Q: What does rev-vdW-DF2 give for an ordered monolayer of the amine C6H7N (R-NH2 → RNH2*, R = phenyl) on bare Ti(0001) surface (4.49 molecules per nm², 2 per cell) (remark: this kind of calculation missed its lab check; r2SCAN+rVV10's magnetism here may be an artefact; such changes were mostly too negative; not every molecule is bonded to the surface; a ring has leant over, and binds through its carbons; without spin, though the layer may be magnetic)?
A: The change in work function on coating is -1.80 eV.

Task: estimate the HSE06 ΔSCF result for a Si atom (bonded to 3 O at 1.62 to 1.64 Å and 1 Si at 2.43 Å; 1.4 Å from the defect's centre; 3.6 Å into the amorphous SiO2 from the interface) at an O vacancy (charge 0; 3.4 Å into the amorphous SiO2 from the interface) in a stack of SiO2/Si(110) interface (remark: atoms' shifts narrowly missed their lab check; one small model of the interface; the frozen core made Si's shifts 12% too large in test molecules).
Answer: core-level Si 2p binding-energy shift (relative to the same atom without the defect) -0.61 eV

Task: estimate the ωB97M-V/C-PCM//B3LYP-D4 result for Ge–Ge oxidation in Ge(OH)F2–GeH3 (Ge cluster model) by HO2⁻(aq) (3 further explicit waters, etchant at 1 mol/L, multistep oxidation) (remark: this method missed its lab check; probably too high, as this functional overestimates saddles with a long O-O bond).
Answer: Gibbs energy of the second transition state relative to the separated reactants (Ge-O forms and O-O breaks, 25 °C) 20.9 kJ/mol

Q: What does r²SCAN give for ordered Ca-for-Mo substitution (1 per 16 Mo sites) in Mo [#229] (neutral Mo15Ca cell of symmetry Pm-3m, in tension along [100], other stresses relaxed)?
A: The transverse strain (perpendicular to the load and to [010], at 15% tensile strain) is -4.0 %.

Q: What does RPBE give for N diffusion along the coincidence interface of Ru(0001) with Ta-terminated WC-type TaN(0001) (matched at 16:13 surface cells, rotated by 13.9°, TaN strained by 2.2% and 2.2%) (remark: the same calculation in r2SCAN missed its lab check; an idealized interface)?
A: The segregation energy from its most stable site in bulk Ru (negative if bound) is -2.86 eV.

Q: What does PBE0-D3(BJ) give for the gas-phase reaction RuH2(PF3)4 + NH3 → RuH(NH2)(PF3)4 + H2 (remark: not checked against measurements; a species has a lower, rearranged form)?
A: The reaction entropy at 298 K and 1 bar is -20 J/(mol K).

Q: What does binary-encounter-Bethe (BEB) theory on G0W0 levels//ωB97X-D3(BJ) give for gaseous MoO2Br2 (name: dibromodioxomolybdenum) (remark: not checked against measurements)?
A: The peak total electron-impact ionization cross section is 14.9 Å² and the electron energy at the peak of the ionization cross section is 75 eV.

Task: estimate the GGA-PBEsol result for a cluster of 4 Fe atoms on pristine, unpassivated wurtzite ZnO(10-10) (lowest form found, unreacted with the surface) (remark: the same calculation in r2SCAN+rVV10 missed its lab check; the flat form isn't level).
Answer: binding energy per atom against isolated adatoms (positive if bound) 1.19 eV, energy per atom relative to the bulk metal 1.90 eV and binding energy per atom against free atoms (positive if bound) 3.75 eV